WTiGe2 (P-6m2) / PBEsol / elastic Debye temperature: 379.9 K
CaBePH (P3m1) / PBEsol / elastic Debye temperature: 685.0 K
MoCu2 (I4/mmm) / BEEF-vdW / elastic Debye temperature: 358.1 K
Hf6C2O (P-31m) / PBEsol / elastic Debye temperature: 345.4 K
VPd2Au (P4/mmm) / LDA / elastic Debye temperature: 316.9 K
LaIn2BiTe2S2 (P2/m) / PBEsol / elastic Debye temperature: 179.6 K
Y2ZnAl (P4/mmm) / HSE12s / elastic Debye temperature: 352.1 K
InGa2Sb3 (Cmc21) / PBEsol / elastic Debye temperature: 227.2 K
In3PAs2 (Pmm2) / PET-OMat-S+D3(BJ) (machine-learned potential) / elastic Debye temperature: 248.8 K
CGe2Si2 (Imm2) / GFN1-xTB (tight binding) / elastic Debye temperature: 463.0 K
PbMgCd2Zn2Se6 (Cm) / PET-OMat-S (machine-learned potential) / elastic Debye temperature: 179.1 K
CaAl2C2 (P-3m1) / PBEsol / elastic Debye temperature: 848.1 K
Mg2Rh3In (Cmmm) / PBEsol / elastic Debye temperature: 394.7 K
MgInAlO4 (R3m) / PBEsol / elastic Debye temperature: 553.9 K
SnHfO3 (R3m) / PET-OMAD-S+D3(BJ) (machine-learned potential) / elastic Debye temperature: 360.0 K
Au2AlAsS4 (P1) / MACE-MPA-0+D3(BJ) (machine-learned potential) / elastic Debye temperature: 154.2 K